Task: estimate the r²SCAN with semicore states result for a Zn atom (bonded to 5 O at 1.94 to 2.24 Å) in amorphous InGaZnO4 (quenched structure 6, no defects) (remark: such values missed their lab check; a learned potential made the glass).
Answer: C_Q(⁶⁷Zn) -19.3 MHz